crystal	space group	method	result
tetragonal strontium copper silver nitride Sr₂CuAgN	P4/mmm, tetragonal	r²SCAN	absorptive part of the interband relative permittivity at 0.5 eV 6.8; absorptive part of the interband relative permittivity at 0.75 eV 6.1; absorptive part of the interband relative permittivity at 1 eV 7.2; absorptive part of the interband relative permittivity at 1.25 eV 6.4; absorptive part of the interband relative permittivity at 1.5 eV 6.1; absorptive part of the interband relative permittivity at 2 eV 7.1
orthorhombic intermetallic SrAg₁₀Zn₂	Fmmm, orthorhombic	r²SCAN	absorptive part of the interband relative permittivity at 0.5 eV 113; absorptive part of the interband relative permittivity at 0.75 eV 66; absorptive part of the interband relative permittivity at 1 eV 43; absorptive part of the interband relative permittivity at 1.25 eV 30; absorptive part of the interband relative permittivity at 1.5 eV 17; absorptive part of the interband relative permittivity at 2 eV 7.0
tetragonal intermetallic Sr₂Bi	I4/mmm, tetragonal	r2SCAN+rVV10	absorptive part of the interband relative permittivity at 3 eV 15; absorptive part of the interband relative permittivity at 5 eV 6.3
hexagonal intermetallic MgFe₂	P6₃/mmc, hexagonal	r²SCAN	absorptive part of the interband relative permittivity at 0.5 eV 88; absorptive part of the interband relative permittivity at 0.75 eV 37; absorptive part of the interband relative permittivity at 1 eV 27; absorptive part of the interband relative permittivity at 1.25 eV 21; absorptive part of the interband relative permittivity at 1.5 eV 21; absorptive part of the interband relative permittivity at 2 eV 16
tetragonal gold tin selenide AuSn₃Se₄	I4/mmm, tetragonal	r2SCAN+rVV10	absorptive part of the interband relative permittivity at 3 eV 17; absorptive part of the interband relative permittivity at 5 eV 5.5
YNiZnGa2	I-4m2	r²SCAN	absorptive part of the interband relative permittivity at 0.5 eV 51; absorptive part of the interband relative permittivity at 0.75 eV 29; absorptive part of the interband relative permittivity at 1 eV 25; absorptive part of the interband relative permittivity at 1.25 eV 18; absorptive part of the interband relative permittivity at 1.5 eV 14; absorptive part of the interband relative permittivity at 2 eV 8.8
rhombohedral magnesium copper germanide Mg₃Cu₈Ge	R3m, rhombohedral	r²SCAN	absorptive part of the interband relative permittivity at 0.5 eV 182; absorptive part of the interband relative permittivity at 0.75 eV 78; absorptive part of the interband relative permittivity at 1 eV 37; absorptive part of the interband relative permittivity at 1.25 eV 27; absorptive part of the interband relative permittivity at 1.5 eV 18; absorptive part of the interband relative permittivity at 2 eV 19
hexagonal intermetallic Pd₂InGa	P6₃/mmc, hexagonal	r²SCAN	absorptive part of the interband relative permittivity at 0.5 eV 34; absorptive part of the interband relative permittivity at 0.75 eV 46; absorptive part of the interband relative permittivity at 1 eV 19; absorptive part of the interband relative permittivity at 1.25 eV 15; absorptive part of the interband relative permittivity at 1.5 eV 19; absorptive part of the interband relative permittivity at 2 eV 16
tetragonal intermetallic Hf₂Rh₂In	P4/mbm, tetragonal	r²SCAN	absorptive part of the interband relative permittivity at 3 eV 16; absorptive part of the interband relative permittivity at 5 eV 13
orthorhombic aluminum silicide Al₅Si	Cmmm, orthorhombic	r²SCAN	absorptive part of the interband relative permittivity at 3 eV 8.9; absorptive part of the interband relative permittivity at 5 eV 1.7
orthorhombic scandium zirconium rhodium germanide Sc₂ZrRh₃Ge₃	Amm2, orthorhombic	r²SCAN	absorptive part of the interband relative permittivity at 0.5 eV 25; absorptive part of the interband relative permittivity at 0.75 eV 21; absorptive part of the interband relative permittivity at 1 eV 23; absorptive part of the interband relative permittivity at 1.25 eV 25; absorptive part of the interband relative permittivity at 1.5 eV 21; absorptive part of the interband relative permittivity at 2 eV 15
monoclinic lanthanum ruthenium palladium bromide La₆Ru₂PdBr₃	C2/m, monoclinic	r2SCAN+rVV10	absorptive part of the interband relative permittivity at 0.5 eV 24; absorptive part of the interband relative permittivity at 0.75 eV 22; absorptive part of the interband relative permittivity at 1 eV 12; absorptive part of the interband relative permittivity at 1.25 eV 8.9; absorptive part of the interband relative permittivity at 1.5 eV 8.8; absorptive part of the interband relative permittivity at 2 eV 11
orthorhombic intermetallic Mg₂Sn₅	Pmmn, orthorhombic	r²SCAN	absorptive part of the interband relative permittivity at 3 eV 12; absorptive part of the interband relative permittivity at 5 eV 2.6
rhombohedral intermetallic CaAu₄ZnGa₂	R3̄m, rhombohedral	r²SCAN	absorptive part of the interband relative permittivity at 3 eV 9.6; absorptive part of the interband relative permittivity at 5 eV 4.4
Ni5Se8	F-43m	r²SCAN	absorptive part of the interband relative permittivity at 3 eV 8.7; absorptive part of the interband relative permittivity at 5 eV 4.4
tetragonal intermetallic SrScZrPt₂	I4̄m2, tetragonal	r²SCAN	absorptive part of the interband relative permittivity at 3 eV 8.0; absorptive part of the interband relative permittivity at 5 eV 9.3